DFT (r2SCAN) run on As4CsIr4LaRu4Si4Sr2 [P4mm, No. 99] finished: elongation of the equilibrium shape = 1, flatness of the equilibrium shape = 3.99, share of the equilibrium shape on its main form of face = 66 %, mean surface energy of the equilibrium shape = 0.70 J/m², formation energy of a 5 nm particle = -0.674 eV per atom, sphericity of the equilibrium shape = 0.68